| formula | symmetry | system | method | remark | result |
|---|---|---|---|---|---|
| β-silicon nitride | P6<sub>3</sub>/m, No. 176 | Pd<sub>Si</sub>, overall spin moment 2 μB when the defect charge is 0, 3 μB when it is -1 | HSE06 + one-dimensional multiphonon theory | the spin is unsure; a lower electronic state was found; other routes probably dominate; such values missed their lab check badly, and real capture can be far faster | direct multiphonon capture cross-section at 300 K (hole capture at charge -1) 8.1e-17 cm²; direct multiphonon capture cross-section at 150 K (hole capture at charge -1) 1.1e-16 cm²; direct multiphonon capture cross-section at 450 K (hole capture at charge -1) 8.4e-17 cm²; direct multiphonon capture coefficient at 300 K (hole capture at charge -1) 9.4e-10 cm³/s; activation energy of the capture cross-section near 300 K (hole capture at charge -1) 0.00 eV |
| amorphous Ga-Zn oxide (Ga:Zn = 5:1) | - | O atom (neighbours Ga at 1.83 Å (which has 4 O), Ga at 1.90 Å (3 O), Zn at 1.99 Å (4 O); 3.01 Å from the defect) at an O vacancy (charge 0; the missing O was bonded to 2 Ga and 1 Zn; nearest metals Ga at 1.6 Å, Ga at 1.8 Å, Zn at 2.5 Å, Ga at 3.0 Å and Ga at 3.3 Å) | HSE06 ΔSCF on r²SCAN geometries | not checked against measurements; a learned potential made the glass | core-level O 1s binding-energy shift (relative to its element's mean in the defect-free film) -0.60 eV |
| cubic BAs | F-43m | interstitial N, in the lowest form on its migration path | PBEsol | a rival form or path lies close; not checked against measurements | relaxation volume (charge -1, Fermi level at the valence band top) 11.2 Å³; relaxation volume (charge -1, Fermi level at the conduction band bottom) 12.4 Å³ |
| hydroxylated monoclinic ZrO2(-111), with 4.5 bridging OH per nm² | - | surface O atom (bonded to H and Zr, and to Cl of the adsorbate; 0.8 Å above the adsorbate-free surface's top heavy atom) beside reacted ClF3 (split into ClF (on O) and 2 × F (on Zr)), coverage 0.75 per nm² | r²SCAN on r²SCAN+rVV10 geometries | other products may be lower | Bader charge of O (ground state) -0.96 e |
| AlCl₃ over chlorinated rutile TiO₂(110) bearing Cl at 2.6 nm⁻² in terminal and 2.6 nm⁻² in bridging sites | - | coverage 0.87 per nm², intact | HSE06-D3//r²SCAN+rVV10 | not checked against measurements; depends on the slab's thickness; counts from the monomer, though the vapour can be largely dimers | adsorption energy (negative if bound) -1.96 eV |
| CO_ad → C<sub>ad</sub> + O_ad on the (0001) surface of Co | - | - | rev-vdW-DF2 | not checked against measurements | reaction energy (each species adsorbed separately) 0.54 eV |
| reaction TiCp(NH)* + H* → Ti(NH)* + CpH* on N/Ti-terminated TiN(100) | - | - | RPBE//rev-vdW-DF2 | this method puts whole depositions too far uphill | reaction energy (each species adsorbed separately) 2.43 eV |
| reaction O2* → 2 O* on Ru(0001) precovered with 2.0 tmm per nm² | - | 1.02 nm² cell, tmm: trimethylenemethane | rev-vdW-DF2 | not checked against measurements; an adsorbed state may be short-lived; it may split as it lands | reaction energy (each species adsorbed separately) -3.54 eV |